formula & case & functional & remark & electron optical effective mass [m_e] & unscreened plasma frequency [eV] \\
\hline
SnO2 (P42/mnm) with Sb on 4.17% of the Sn sites (1.1×10²¹ cm⁻³) & periodic array of neutral dopants, at the undoped r2SCAN lattice, no spin-orbit coupling & TASK on r²SCAN geometries & the same calculation in HSE06 missed its lab check & 0.410 & 1.97 \\
SnO$_2$:Ta (P42/mnm, 3.12% of Sn sites, [Ta] = 8.6×10²⁰ cm⁻³) & periodic array of neutral dopants, at the undoped r2SCAN lattice, no spin-orbit coupling & TASK on r²SCAN geometries & the same calculation in HSE06 missed its lab check & 0.409 & 1.71 \\